1. Ni3Sn2Se2 (space group R-3m): r²SCAN (remark: metallic, and in good metals electrons carry most of the heat) Pugh's ratio B/G 2.20, vl 3.97 km/s, speed of sound (transverse waves) 2.11 km/s, average speed of sound 2.36 km/s, Debye temp. 272 K, lower limit of lattice thermal conductivity 0.68 W/m·K
2. MgPt9Sn2 (space group P4/mmm): r²SCAN (remark: metallic, and in good metals electrons carry most of the heat) Pugh's ratio B/G 2.89, vl 4.25 km/s, speed of sound (transverse waves) 2.07 km/s, average speed of sound 2.33 km/s, Debye temp. 276 K, lower limit of lattice thermal conductivity 0.74 W/m·K